First-principles data

With r²SCAN, we obtain for Ca2PtGe2 (No. 127) a wavelength (dip in reflectance) of 620 nm and a reflectance (dip in reflectance) of 41 %.
With r²SCAN, we obtain for MgGa6Al (No. 123) an absorption of a small sphere in water (400 to 700 nm) of 6.5 μm²/μm³ and an absorption of a small sphere in water (700 to 1350 nm) of 3.0 μm²/μm³.
Calculations on Sc2RuAu (No. 225) with r²SCAN yield a states at the Fermi level of 0.54 per eV per atom.
Calculations on MgRh3Al2 (No. 123) with r²SCAN yield a plasma frequency of 5.19 eV, a rms Fermi velocity of 8.16 ×10⁵ m/s, a resistivity times mean free path of 16.3 ×10⁻¹⁶ Ω m², a lowest plasma frequency of 4.62 eV, a highest plasma frequency of 5.46 eV and a resistivity times mean free path along best axis of 14.7 ×10⁻¹⁶ Ω m².
Calculations on Cs3PbMn2Cl9 (No. 164) with r2SCAN+U+rVV10 shifted to the HSE06 gap yield an onset of direct absorption at 1 per μm of 4.66 eV, a calculated onset above band gap of 0.27 eV, an onset of direct absorption at 10 per μm of 4.80 eV, a direct absorption at 589 nm of 0.00 per μm and an efficiency of an ideal solar cell 0.5 μm thick by direct absorption of 0.0 %.
Calculations on Mg2Au2Al3 (C2/m) with r²SCAN yield a mean Bader charge (Mg) of 1.59 e, a mean Bader charge (Au) of -3.30 e and a mean Bader charge (Al) of 1.14 e.
Calculations on Mn4AuGaN2 (P-6m2) with r²SCAN yield a mean Bader basin volume (Mn) of 10.3 Å³, a mean Bader basin volume (Au) of 20.7 Å³, a mean Bader basin volume (Ga) of 18.1 Å³ and a mean Bader basin volume (N) of 10.7 Å³.
Calculations on BaCaAg3 (No. 63) with r²SCAN yield an interband ε2 (0.5 eV) of 48, an interband ε2 (0.75 eV) of 31, an interband ε2 (1 eV) of 26, an interband ε2 (1.25 eV) of 22, an interband ε2 (1.5 eV) of 21 and an interband ε2 (2 eV) of 8.8.